Calculations on Pt ad-cluster of 6 atoms on Pt(111) (prior to any reaction with the substrate) with RPBE (remark: the same calculation in r2SCAN+rVV10 missed its lab check; a larger cell may hold a lower, longer shape) yield an energy of the heaped or upright form less the flat-lying form of 0.59 eV. Calculations on the aqueous cleavage of the Hf-N bond of Hf(NH2)3-NHHf(NH2)3 (a cluster model of a nitrogen-rich nitride of Hf) by H3PO4 (extra explicit H2O: 3, etchant: 1 mol/L, path: alternative to lowest found, mechanism: metal binds incoming group first) with r2SCAN-D4/SMD//B3LYP-D4 (remark: this method missed its lab check; the metal has fewer neighbors than in many solids, so may react far more easily than its film; the metal may hold too few waters; ωB97M-V's barriers on metals are below measured ones; forms with a further bridge, which can be much lower, were left out) yield a Gibbs energy barrier at 25 °C (largest rise from the reactants or any minimum reached first) of 84.3 kJ/mol. With RPBE//rev-vdW-DF2, we obtain for scission of SiHF₃* into SiHF₂* and F* on the (011) face of IrSi terminated by Si (axes b < a < c) (remark: the path may rise further; only an estimate, as no saddle converged; further bonds break past the saddle) an energy of the transition state relative to the gas-phase reactant of 0.46 eV. Calculations on CHCHN(ads) on NiSi₂(111) with Si termination with rev-vdW-DF2 yield a net Bader charge on the adsorbate of -1.78 e, a work function change on adsorption (one adsorbate per 1.15 nm²) of -0.13 eV and a highest harmonic wavenumber of the adsorbate of 3077 cm-1. Calculations on a vacancy of P in zinc-blende InP (F-43m) (charge +2, spin 1/2, about C3v symmetry) with DD-PBE0 on HSE06 geometries (remark: this charge is never the stable one) yield a net spin on all the In atoms of 0.70 electrons and a net spin on all the P atoms of 0.29 electrons. With r2SCAN+SOC, we obtain for 4H-Ag (relaxed using the r2SCAN functional) a product ρλ of resistivity and mean free path (constant mean free path, along a) of 8.49 ×10⁻¹⁶ Ω m², a product ρλ of resistivity and mean free path (constant mean free path, along c) of 8.85 ×10⁻¹⁶ Ω m² and a product ρλ of resistivity and mean free path (constant mean free path, from the conductivity's mean over directions) of 8.61 ×10⁻¹⁶ Ω m². With scalar-relativistic Hartree-Fock, we obtain for an isolated O⁰–Ar⁰ atom pair (lowest potential curve found, separated-atom asymptote set to zero) (remark: not checked against measurements) an interaction energy (1.4 Å apart) of 5.742 eV, an interaction energy (1.5 Å apart) of 4.869 eV, an interaction energy (1.6 Å apart) of 4.361 eV, an interaction energy (1.8 Å apart) of 3.030 eV, an interaction energy (2 Å apart) of 1.572 eV and an interaction energy (2.2 Å apart) of 0.787 eV. Calculations on the surface reaction SiCl₂(CH₃)₂_ads → SiCl(CH₃)₂_ads + Cl_ads on single-crystal Ru(0001) with RPBE//rev-vdW-DF2 (remark: not checked against measurements) yield a reaction energy (each species adsorbed separately) of -1.37 eV. With scalar-relativistic Hartree-Fock, we obtain for an isolated Ar⁰–Kr⁰ atom pair (lowest potential curve found, separated-atom asymptote set to zero) (remark: the same calculation in r2SCAN missed its lab check on noble gases' repulsion below 80 eV) an interaction energy (1.8 Å apart) of 12.82 eV, an interaction energy (2 Å apart) of 7.104 eV, an interaction energy (2.2 Å apart) of 3.856 eV, an interaction energy (2.4 Å apart) of 2.059 eV, an interaction energy (2.6 Å apart) of 1.085 eV and an interaction energy (2.8 Å apart) of 0.565 eV. Calculations on an adlayer of atomic Br on Mo/N-terminated β-Mo2N(001) (1.08 nm² cell) with r2SCAN+rVV10//rev-vdW-DF2 (remark: not checked against measurements; lies above a mixture of thinner and denser layers in rev-vdW-DF2) yield a mean formation energy per adsorbate (10.2 per nm², against Br2(g)) of -1.92 eV. Calculations on the silicon–nitrogen complex (Si(In)–N(O)) in bixbyite In₂O₃ (charge +1, spin 1/2, on the In site with 6 O at a mean 2.19 Å, about C1 symmetry, nucleus: N with 3 In at 2.08 to 2.14 Å, part of the defect and with the most spin) with DD-PBE0 on HSE06 geometries (remark: this charge is never the stable one) yield an isotropic ¹⁴N hyperfine coupling a of 29.8 MHz, an axial ¹⁴N hyperfine coupling b (A∥ = a + 2b) of 40.3 MHz, a quadrupole coupling eQVzz/h of ¹⁴N of 4.35 MHz and a net spin on the atom (in its Voronoi cell) of 0.908 electrons. With ωB97X-D3(BJ), we obtain for gaseous GaCp (name: (cyclopentadienyl)gallium) a Ga-C distance (center to ligand) of 2.410 Å. Calculations on the silicon nitride wet-etch step in which H2O cleaves the Si-N bond of the model cluster Si(NHSiH₃)(OH)₂-NHSiH₃ in aqueous solution (associative mechanism, in pure water, 3 extra water molecules treated explicitly) with LC-ωPBE-D3(BJ)/SMD//B3LYP-D4 (remark: this method missed its lab check; ωB97M-V's Si-N barriers are far below those from measured etch rates) yield a Gibbs energy barrier at 25 °C (largest rise from the reactants or any minimum reached first) of 91.7 kJ/mol and a log10 of the Eyring rate per bond in s⁻¹ (25 °C, in pure water) of -3.3. Calculations on a molybdenum-for-carbon substitution (Mo(C)) in 4H-SiC (4H, C h-site, q = 0, off-site relaxed Mo, akin to an interstitial plus adjacent vacancy, directional average) with HSE06 (partly with r2SCAN force constants) + T-matrix and Boltzmann transport (remark: the same calculation in r2SCAN missed its lab check; from a small supercell, whose images affect the defect strongly) yield a lattice thermal conductivity at 300 K (1e17 defects/cm³) of 467 W/(m K), a lattice thermal conductivity at 300 K (1e18 defects/cm³) of 436 W/(m K), a lattice thermal conductivity at 300 K (1e19 defects/cm³) of 310 W/(m K) and a lattice thermal conductivity at 300 K (1e20 defects/cm³) of 145 W/(m K). Calculations on the loss of Cl⁻ from BCl₃(OH₂) on gas-phase electron attachment to leave neutral BCl₂(OH₂) with CCSD(T)//ωB97X-D3(BJ) (remark: not checked against measurements) yield a thermochemical threshold energy at 0 K of 1.43 eV. With optB88-vdW//r2SCAN+rVV10, we obtain for a full inhibitor layer of pyridine (bound by pyridine → pyridine*) on OH-covered wurtzite CoO(0001) (5.7 bridging OH/nm²) as a model for the native oxide on Co (A = 1.40 nm², θ = 2.8 molecules nm⁻²) (remark: r2SCAN+rVV10 missed its lab check on layers' densities and losses; the layer with a gap isn't in its best packing; this layer may not form; this method nearly closes the oxide's gap) a reaction energy of putting back the most weakly held molecule of -1.68 eV. With DFT-r2SCAN, we obtain for AlN (P6₃mc) (hexagonal wurtzite, shear plane (112̄2), shear direction [1̄1̄23], cell otherwise free to deform) a distance between the Al-N neighbours that the load stretches most (at 0% shear strain) of 1.899 Å, a distance between the Al-N neighbours that the load stretches most (at 1.4% shear strain) of 1.902 Å, a distance between the Al-N neighbours that the load stretches most (at 3.5% shear strain) of 1.908 Å, a distance between the Al-N neighbours that the load stretches most (at 7% shear strain) of 1.918 Å, a distance between the Al-N neighbours that the load stretches most (at 10.5% shear strain) of 1.928 Å and a distance between the Al-N neighbours that the load stretches most (at 14% shear strain) of 1.938 Å. With LDA on r2SCAN+rVV10 geometries, we obtain for a substrate-free ZrO₂ film 6 cation layers thick, cut parallel to the (010) plane of the antipolar Pbca crystal (top and bottom surfaces each with 2 H₂O added per 51 Å², Miller indices of the 10.1 × 5.3 × 5.1 Å cell) (remark: not checked against measurements) an energy relative to the bulk monoclinic (P21/c) phase and free H2O at 0 K of 109.6 meV per cation and an energy of the crystal that it was cut from relative to the bulk monoclinic (P21/c) phase of 26.4 meV per cation. Calculations on an O atom (bonded to 3 In at 1.99 to 2.11 Å) in amorphous In-Zn mixed oxide with a molar In-to-Zn ratio of 5:1 (undefected host, quenched structure no. 1) with r2SCAN with semicore states (remark: such values missed their lab check; a learned potential made the glass) yield a quadrupole coupling C_Q of ¹⁷O of 4.70 MHz. With LAK on r2SCAN geometries, we obtain for an O atom (neighbours Ga at 1.85 Å (which has 3 O), Zn at 1.90 Å (3 O), Zn at 1.97 Å (4 O); 3.13 Å from the defect) at an O vacancy (charge +1; the missing O was bonded to 1 Ga and 2 Zn; nearest metals Ga at 1.7 Å, Zn at 2.0 Å, Zn at 2.1 Å, Zn at 3.0 Å and Ga at 3.5 Å) in amorphous oxide with a metal composition of In:Ga:Zn = 2:1:3 (remark: not checked against measurements; a learned potential made the glass; this form is never the stable one in HSE06) an isotropic ¹⁷O hyperfine coupling of -41.6 MHz, a principal ¹⁷O hyperfine value (smallest in size) of -29.6 MHz, a principal ¹⁷O hyperfine value (middle in size) of -30.0 MHz and a principal ¹⁷O hyperfine value (largest in size) of -65.3 MHz. With harmonic transition-state theory on rev-vdW-DF2, we obtain for the surface reaction PF₃_ads → PF₂_ads + F_ads on single-crystal Co(0001) (remark: this method missed its lab check on barriers) a log10 of the forward rate constant in s⁻¹ (200 °C) of 2.2, a log10 of the forward rate constant in s⁻¹ (300 °C) of 4.1, a log10 of the forward rate constant in s⁻¹ (400 °C) of 5.4, a log10 of the backward rate constant in s⁻¹ (300 °C, per site at unit coverages) of 4.2 and a log10 of the reaction probability per collision from the gas (300 °C) of -0.3. Calculations on Ir-site P at the [11̄0] symmetric tilt Σ3 (111) grain boundary in CsCl-type IrAl (Γ = 1/0.62 atoms/nm²) with DFT-r2SCAN (remark: not checked against measurements; the fracture surfaces are metastable) yield a Rice-Wang change in the work of separation per solute atom (negative if embrittling) (solute left where the cleavage finds it) of -2.29 eV, a change in the work of separation per area (solute left where the cleavage finds it) of -0.59 J/m² and a free-surface segregation energy from a substitutional site in bulk IrAl (negative if bound) (solute left where the cleavage finds it) of -4.31 eV. With DFT-r2SCAN, we obtain for CoSi₂ (Fm3̄m) (CaF2 prototype, tensile axis ∥ [110], all other σ_ij = 0) a volume change (at 1% tensile strain) of 0.4 %, a volume change (at 2.5% tensile strain) of 1.1 %, a volume change (at 5% tensile strain) of 2.4 %, a volume change (at 7.5% tensile strain) of 3.9 %, a volume change (at 10% tensile strain) of 5.5 % and a volume change (at 12.5% tensile strain) of 7.1 %. Calculations on adsorbed Si₃H₈ on Co/Si-terminated CoSi(100) with RPBE//rev-vdW-DF2 (remark: the same calculation in rev-vdW-DF2 missed its lab check; an adsorbate has partly split; some starts fell apart, so it may be short-lived) yield an adsorption energy (negative if bound) of -2.10 eV and a formation energy (against SiH4(g) and H2(g)) of -1.90 eV. With DFT-r2SCAN, we obtain for a Si dangling bond (backed by three O) near the interface of SiO2 on Si0.75Ge0.25(110) strained to Si (4.3 Å into the amorphous SiO2 from interface 2) (remark: one site in one model; one charge is only metastable; a lower electronic state wasn't relaxed; the same calculation in HSE06 missed its lab check) a transition level above valence band of Si0.75Ge0.25 (0/-1) of 1.35 eV. Calculations on the hydrogen–nitrogen complex (Hᵢ–N(O)) in monoclinic HfO₂ (P2₁/c) (charge +2, at a 3-fold site of O, C1 symmetry, local vibrational mode: the 2nd highest of 3, a bend or wag of H across its bond to N) with RPBE at r2SCAN's lattice yield a harmonic wavenumber of 1419 cm-1. With DFT (LDA), we obtain for polar orthorhombic (Pca21) HfO₂ with Mg on 3.12% of the cation sites and compensating vacancies on 1.56% of the O sites (epitaxially strained to the (001) plane of the polar phase at -1% biaxial strain, in its own lowest-energy orientation, single Hf₃₁MgO₆₃ SQS) (remark: not checked against measurements) an energy relative to the polar Pca21 film of 0.0 meV per formula unit. Calculations on gaseous RhCp(NH3) (name: ammine(cyclopentadienyl)rhodium) with ωB97M-V//ωB97X-D3(BJ) yield a ground-state spin multiplicity of 3. Calculations on the dissociation of adsorbed MoOCl₂ into adsorbed MoOCl and Cl on Mo/Si-terminated tetragonal MoSi₂(110) with harmonic transition-state theory on optB88-vdW//rev-vdW-DF2 (remark: the same calculation in rev-vdW-DF2 missed its lab check on barriers; the saddle has no imaginary mode on a rigid slab) yield a log10 of the forward rate constant in s⁻¹ (200 °C) of 11.2, a log10 of the forward rate constant in s⁻¹ (300 °C) of 11.6, a log10 of the forward rate constant in s⁻¹ (400 °C) of 11.8 and a log10 of the backward rate constant in s⁻¹ (300 °C, per site at unit coverages) of 11.1. With ωB97M-V//ωB97X-D3(BJ), we obtain for gaseous PdCp(NH2) (name: amido(cyclopentadienyl)palladium) an electronic energy of the triplet relative to the singlet of 0.15 eV. Calculations on a vacancy of N next to a vacancy of Si in β-Si3N4 (P63/m) (on the N site with 3 Si neighbours at a mean 1.74 Å, net spin 1 μB at charge 0 and 0 μB at charge -1, in a metastable form at charge 0) with DD-r2SCAN (remark: such values missed their lab check) yield a vertical emission energy if radiative (electron capture at charge 0) of 4.18 eV, a vertical photoionization energy (electron release from charge -1) of 6.03 eV, a vertical emission energy if radiative (hole capture at charge -1) of 0.92 eV and a vertical photoionization energy (hole release from charge 0) of 2.77 eV. With r2SCAN+rVV10, we obtain for one NO molecule in amorphous organosilicate dielectric (SiCOH) averaging 0.33 methyl groups per silicon atom (simulated as Si₃₀C₁₀O₅₅H₃₀) (static, min.-energy site, 1 cell, d(center–nearest atom) = 2.65 Å in pristine glass, min. contact d(O···H) = 2.68 Å) (remark: the glass is a bond-switching model; the search can miss sites where the gas takes an electron or reacts) a Bader charge of the molecule of -0.02 e, a share of the free molecule's spin that stays on it of 0.97, a bond length in the molecule of 1.165 Å, a largest displacement of an atom of the glass of 0.08 Å and a strain energy of the glass of 0.01 eV.